When Ag4Au9Ga2 (P31m, trigonal) is calculated with DFT-r2SCAN, the shear elastic modulus is 16 GPa and the Young's modulus E is 47 GPa. We ran DFT-r2SCAN on SbTeY (P4/nmm, tetragonal) and found that its shear elastic modulus is 30 GPa and its Young's modulus E is 79 GPa. We ran DFT-r2SCAN on GeIr4Ta (P21/m, monoclinic) and found that its shear elastic modulus is 152 GPa and its Young's modulus E is 391 GPa. When Co2Fe3Y (P6/mmm, hexagonal) is calculated with DFT-r2SCAN, the shear elastic modulus is 64 GPa and the Young's modulus E is 167 GPa. When GaAl(BO3)2 (R-3) is calculated with r²SCAN+rVV10, the shear elastic modulus is 137 GPa and the Young's modulus E is 341 GPa. We ran DFT-PBEsol on La3SbTe3 (P213, cubic) and found that its shear elastic modulus is 35 GPa and its Young's modulus E is 87 GPa. When B6HfSc3 (Amm2, orthorhombic) is calculated with DFT-r2SCAN, the shear elastic modulus is 165 GPa and the Young's modulus E is 377 GPa. Experimentally, Ir (Fm-3m) has a Young's modulus of 524 GPa (annealed). Experimentally, Ir (fcc, Fm-3m) has a shear modulus of 210 GPa (298 K, annealed). When iridium (Ir) (Cm, monoclinic) is calculated with DFT-r2SCAN, the shear elastic modulus is 125 GPa and the Young's modulus E is 321 GPa. When Al2CsLiS2Te2 (C2/m, monoclinic) is calculated with r²SCAN+rVV10, the shear elastic modulus is 7 GPa and the Young's modulus E is 18 GPa. When As3In4RbS2 (P-4m2, tetragonal) is calculated with r²SCAN+rVV10, the shear elastic modulus is 19 GPa and the Young's modulus E is 51 GPa. When Mo3(P2O7)2 (P-1) is calculated with DFT-r2SCAN, the shear elastic modulus is 39 GPa and the Young's modulus E is 103 GPa. We ran DFT-r2SCAN on Au2BaSe4Sn (P422, tetragonal) and found that its shear elastic modulus is 14 GPa and its Young's modulus E is 37 GPa. When Hf4TaC5 (R-3m) is calculated with DFT-PBEsol, the shear elastic modulus is 205 GPa and the Young's modulus E is 490 GPa. We ran DFT-r2SCAN on Bi6F22Ti (P-1, triclinic) and found that its shear elastic modulus is 22 GPa and its Young's modulus E is 56 GPa. When CrNbSi (P-62m, hexagonal) is calculated with DFT-r2SCAN, the shear elastic modulus is 113 GPa and the Young's modulus E is 279 GPa. When Ba2NiO5Zn (Pmc21, orthorhombic) is calculated with r²SCAN+U, the shear elastic modulus is 47 GPa and the Young's modulus E is 119 GPa. When BNZr4 (Imma, orthorhombic) is calculated with DFT-r2SCAN, the shear elastic modulus is 64 GPa and the Young's modulus E is 164 GPa. When Al4La (Imma, orthorhombic) is calculated with DFT-r2SCAN, the shear elastic modulus is 50 GPa and the Young's modulus E is 122 GPa. We ran DFT-r2SCAN on Al3C4ScSi (P3m1, trigonal) and found that its shear elastic modulus is 149 GPa and its Young's modulus E is 351 GPa. When Cu3Lu3Sb4 (I-43d, cubic) is calculated with r²SCAN+rVV10, the shear elastic modulus is 58 GPa and the Young's modulus E is 144 GPa. When Y2Ge3 (Fmmm) is calculated with DFT-r2SCAN, the shear elastic modulus is 46 GPa and the Young's modulus E is 115 GPa. We ran DFT-r2SCAN on N7Nb8O9 (P1, triclinic) and found that its shear elastic modulus is 117 GPa and its Young's modulus E is 305 GPa. When MgAl2O4 (spinel, Fd-3m) is measured, the shear modulus is 108.5 GPa (298 K) and the Young's modulus is 238 GPa (ceramic, 5% porosity). We ran DFT-r2SCAN on magnesium aluminate (MgAl2O4) (R-3m, rhombohedral) and found that its shear elastic modulus is 64 GPa and its Young's modulus E is 157 GPa. When Au2Te6Ti (P-3m1, trigonal) is calculated with r²SCAN+D4, the shear elastic modulus is 18 GPa and the Young's modulus E is 46 GPa. When N8W7 (Cmmm, orthorhombic) is calculated with DFT-r2SCAN, the shear elastic modulus is 188 GPa and the Young's modulus E is 475 GPa. When Ba7Nb6O21 (R-3m, rhombohedral) is calculated with r²SCAN+rVV10, the shear elastic modulus is 76 GPa and the Young's modulus E is 193 GPa. When OsTa2 (I4/mmm, tetragonal) is calculated with DFT-r2SCAN, the shear elastic modulus is 106 GPa and the Young's modulus E is 282 GPa. We ran DFT-r2SCAN on HfTaB2C (R3m) and found that its shear elastic modulus is 210 GPa and its Young's modulus E is 505 GPa. When Bi23Cu8CmO48 (C2, monoclinic) is calculated with r²SCAN+U, the shear elastic modulus is 29 GPa and the Young's modulus E is 72 GPa. We ran r²SCAN+rVV10 on Rb2GaSb2 (Pnma) and found that its shear elastic modulus is 8 GPa and its Young's modulus E is 21 GPa. When Cs3K3Mg5F16 (I4mm) is calculated with r²SCAN+rVV10, the shear elastic modulus is 35 GPa and the Young's modulus E is 90 GPa. We ran DFT-r2SCAN on Ba3Cl2O5Y2 (I4/mmm, tetragonal) and found that its shear elastic modulus is 35 GPa and its Young's modulus E is 90 GPa.